Computed values

## Al₃Co₈Si₅ (P1)
GGA-PBEsol results
cell volume per atom: 11 Å^3/atom

## Au3Ag5 (I-4m2), (100) surface, 8.1 Å film
HSE results
calculated Eg: 0.0 eV

## CGe₅Sn₂ (Pm), neutral C self-interstitial (Cᵢ), 32-atom simulation cell
vdW-DF2 results
D(E) averaged from about 0.4 eV below to about 0.4 eV above EF: 0.185 states/eV per atom

## Pb₂SeTe (Pmmm)
GGA-PBEsol results
cell volume per atom: 31 Å^3/atom

## Si₄TaW (C2/m)
TM results
D(E) averaged from about 0.4 eV below to about 0.4 eV above EF: 0.244 states/eV per atom

## AlCo₂Ti₃ (P4/mmm)
MACE-MPA-0 (machine-learned potential) results
elastic stiffness c44: 61.45 GPa
Poisson's ratio (Hill): 0.335
longitudinal acoustic velocity (polycrystalline average): 6.423 km/s
S-wave velocity of the polycrystalline material: 3.196 km/s
θD^el: 440.4 K

## FeSc₆Te₂ (P6̄2m)
r²SCAN results
D(E) averaged from about 0.4 eV below to about 0.4 eV above EF: 0.940 states/eV per atom

## Sc4NS (C2/m), (010) surface, 8.4 Å film
GGA-PBEsol results
D(E) averaged from about 0.2 eV below to about 0.2 eV above EF: 1.007 states/eV per atom

## NaN3 (R-3m), (10-10) surface, 7.4 Å film
rMS-RPBEl results
electron affinity: 2.3 eV

## BaIr (P6₃/mmc), (112̄0) facet, t_film = 10.9 Å
HSE results
work function: 2.3 eV

## orthorhombic BaO₃Si, (001) facet, t_film = 6.2 Å
PBEsol+D3 results
remark: doubtful: it includes the strain energy of another functional's geometry
surface formation energy: 0.6 J m-2

## BaHgSe2 (Pmc21), S substituting for Se (site 4 of 4), 1 in 16
r²SCAN results
cell length a: 4.398 angstrom
lattice parameter b: 15.01 angstrom
lattice parameter c: 7.655 angstrom
average distance from the dopant site to its nearest neighbor: 2.372 angstrom
ΔV_atom/V_atom: -0.700 %

## PbSSe₂Sn₂ (I4/mmm), (110) facet, t_film = 11.8 Å
r²SCAN results
remark: doubtful: it includes the strain energy of another functional's geometry
surface formation energy: 0.1 J m-2

## Hf₂NNiZn (P4/nmm), (100) facet, t_film = 8.5 Å
GGA-PBEsol results
work function: 3.9 eV

## IrRh2Pt12 (I4/m)
PET-OMat-S (machine-learned potential) results
θD^el: 239.7 K

## MgAlGaHfO6 (R3)
r2SCAN0 results
calculated Eg: 7.7 eV

## Br₂FGeRb (P2₁/m), Ga substitutional on Ge (Ga_Ge), substitution level 1/6
MACE-MPA-0 (machine-learned potential) results
ΔE_sub: 0.1 eV

## La₂Se₃ (P2₁/m), (100) facet, t_film = 8.2 Å
r²SCAN results
electron affinity: 3.6 eV

## CuGa₂In₂O₈Zn (Pm)
GGA-PBEsol results
magnetic moment per atom: 0.1 μB/atom

## CGaV₂ (P6₃/mmc)
r²SCAN results
D(E) averaged from about 0.4 eV below to about 0.4 eV above EF: 0.560 states/eV per atom

## Ba₃CaGa₃ (P6₃/mmc), neutral Ca vacancy defect (Vac_Ca), 42-atom simulation cell
r²SCAN results
D(E) averaged from about 0.4 eV below to about 0.4 eV above EF: 0.593 states/eV per atom

## C₄Ta₂TiW, (100)-oriented film, thickness t ≈ 9 Å
r²SCAN results
calculated Eg: 0.0 eV

## AgPd₆Zn₂ (Fmmm), (010) facet, t_film = 10.9 Å
r²SCAN results
D(E) averaged from about 0.2 eV below to about 0.2 eV above EF: 0.472 states/eV per atom

## AgAu₂CuSn₂ (Immm), (001) facet, t_film = 6.8 Å
GGA-PBEsol results
calculated Eg: 0.0 eV